Computed values

Compound  System  Functional  Remark  Difference in vacancy-mediated diffusion activation energy from W self-diffusion, taken as barrier difference less vacancy binding energy [eV]
La on W's site in amorphous WSi2  mean over sites  r2SCAN  not checked against measurements; a learned potential made the glass; some hops differ from the host atom's; only 1 site gave a value; sites were chosen for an easy hop of the host's atom  -2.72